DFT results

| crystal | symmetry | functional | result |
|---|---|---|---|
| Al5Fe | Pmma, #51 | r²SCAN | optical absorption per unit volume of a small spherical particle in water between 400 and 700 nm 6.8 μm²/μm³; optical absorption per unit volume of a small spherical particle in water between 700 and 1350 nm 2.9 μm²/μm³ |
| Ag2CuGaF6 | P21/c | r²SCAN | N(EF) 0.24 per eV per atom |
| Sr2HgAs2 | Cmc21 | r2SCAN+rVV10 | energy above the hull (EAH) 0.0 meV atom⁻¹; atomisation energy per atom 3.22 eV per atom; ρ 6.15 g/cm3; formation energy per atom including spin-orbit coupling -1.087 eV per atom |
| Cu4Hf3Si2 | P-62m, #189 | r²SCAN | elastic shear modulus 89.6 GPa; Young's modulus 227 GPa; Poisson's ratio σ 0.26; ρ 10.4 g/cm3; bulk modulus under hydrostatic loading 160 GPa; universal elastic anisotropy (AU) 0.42 |
| Ba2Fe2N3 | Cmce, #64 | r²SCAN | normalized volume derivative of the magnetic moment, (V/M)(dM/dV) 0.59; bulk modulus under hydrostatic loading 74.9 GPa |
| NdO6PuRb2 | Fm-3m, #225 | r²SCAN | separation of the two highest valence bands in the VBM spin channel 0.00 eV |
| BaRhSb | P21/c | r2SCAN+rVV10 | N_5d(EF) of Ba in states/(eV·Ba atom) 0.16; N_4d(EF) of Rh in states/(eV·Rh atom) 0.28; N_5s(EF) of Sb in states/(eV·Sb atom) 0.015; N_5p(EF) of Sb in states/(eV·Sb atom) 0.24 |
| Cu2CdMnS4 | I-42m | r²SCAN | 3d-projected electron count per Cu site in the occupied bands 9.6; Cu 3d-band center vs. EF (occupied states) -2.32 eV; 4d-projected electron count per Cd site in the occupied bands 10; Cd 4d-band center vs. EF (occupied states) -8.34 eV; 3d-projected electron count per Mn site in the occupied bands 5.3; Mn 3d-band center vs. EF (occupied states) -2.90 eV |
| H5LaPt | C2/c, #15 | r²SCAN | mean imaginary dielectric constant ε₂ due to interband transitions at wavelengths of 800 to 2500 nm 5.6 |
| TlHIF7 | P-1 | r²SCAN | average Bader volume of Tl 29.8 Å^3; average Bader volume of H 0.9 Å^3; average Bader volume of I 12.4 Å^3; average Bader volume of F 15.5 Å^3 |
| ordered In0.75Ga0.25Bi | P-43m, #215 | r2SCAN+rVV10 | N_5s(EF) of In in states/(eV·In atom) 0.033; N_5p(EF) of In in states/(eV·In atom) 0.27; N_4s(EF) of Ga in states/(eV·Ga atom) 0.26; N_4p(EF) of Ga in states/(eV·Ga atom) 0.23; N_6s(EF) of Bi in states/(eV·Bi atom) 0.045; N_6p(EF) of Bi in states/(eV·Bi atom) 0.69 |
| Al2Pt8Zr | Immm, #71 | r²SCAN | average Bader volume of Zr 11.2 Å^3; average Bader volume of Pt 19.1 Å^3; average Bader volume of Al 4.8 Å^3 |